Li₂GeSe₃ (#9)
functional: DFT-HSE06
remark: doubtful: it includes the strain energy of another functional's geometry
E_f: -0.89 eV/atom

Nb5Ir7 (Pmm2), +1.2% biaxial strain in the (001) plane
functional: PET-OMat-S (machine-learned potential)
E(ε) − E(0): 6.199 meV per atom
⟨σ∥⟩ (tension positive): 5.046 GPa

Pb₅Sn₂Se₇ (#71), Immm-ordered, unlike-pair fraction 48%
functional: PET-OMAD-S (machine-learned potential)
E_f: -0.50 eV/atom

carbon diselenide (CSe₂) (#136), P = 6 GPa
functional: GLLB-SC
electron effective mass m*: 0.53 m0

CoCu₂Al₄ (#12)
functional: MACE-MPA-0 (machine-learned potential)
remark: without LO-TO splitting
highest optical phonon frequency at Γ: 364 1/cm

GaIn₅As₃Sb₃ (#25), uniaxial strain ε = +1.2% along [100]
functional: PET-OMat-S (machine-learned potential)
volume: 32.1 Å³ per atom

Ta₄Ru₂NiAl₉ (#99), (001) biaxial strain, ε = -3%
functional: DFT-PBEsol
average DOS within approximately ±0.4 eV of the Fermi level: 0.626 states/eV per atom
E(ε) − E(0): 17.16 meV per atom
⟨σ∥⟩ (tension positive): -6.453 GPa

SrFe2Se4 (I4/m)
functional: DFT-r2SCAN
magnetization M: 0.86 μ_B/atom

ZrRuFePb (F-43m)
functional: optPBE-vdW
elastic stiffness constant C44: 77.09 GPa
ν (Hill average): 0.299
polycrystalline P-wave velocity: 4.869 km s⁻¹
aggregate shear-wave velocity VS: 2.607 km s⁻¹
ΘD (elastic): 337.2 K

HfPdAu (I4mm)
functional: DFT-r2SCAN
calculated band gap: 0.00 eV

SnPbTi₂O₆ (#38)
functional: mBJ
calculated smallest direct gap: 1.995 eV

Ag₃Cu₅ (#8), using the Ag₃Al₅ cell parameters
functional: DFT-r2SCAN
average DOS within approximately ±0.2 eV of the Fermi level: 0.290 states/eV per atom